Computed values

Calculations on ReW [P3m1] (under 16 GPa) with EAM (force field) yield an enthalpy relative to the CsCl type structure of -260.8 meV/atom. With r²SCAN, we obtain for L10 PdFe [P4/mmm] (under 1.5 GPa) (remark: doubtful: it includes the strain energy of another functional's geometry) an enthalpy relative to the CsCl type structure of -106.7 meV/atom. Calculations on ZnMg [R-3m] (under 5 GPa) with MACE-MPA-0 (machine-learned potential) yield an enthalpy relative to the CsCl type structure of 96.74 meV/atom.